Cs2Cu2Te4Zr [C222, No. 21] / rSCAN (remark: doubtful: it includes the strain energy of another functional's geometry) / formation energy: -0.84 eV/atom
STeY2 [R3m, No. 160] / BEEF-vdW / formation energy: -1.70 eV/atom
F3KPt [Pm-3m, No. 221] / PBEsol / formation energy: -1.55 eV/atom
CuNbRu [I4mm, No. 107] / HSE06 (remark: doubtful: it includes the strain energy of another functional's geometry) / formation energy: -0.20 eV/atom
Au2LaPt [C2/c, No. 15] / PBEsol / formation energy: -0.75 eV/atom
Co4NiSi5 [P4/m] / HSE06 (remark: doubtful) / formation energy: -0.24 eV/atom
SnGeSi10 [P3m1] / LDA (remark: doubtful: it includes the strain energy of another functional's geometry) / formation energy: 0.06 eV/atom
Au3Mg4Sb [I4/mmm, No. 139] / HSE06 / formation energy: -0.46 eV/atom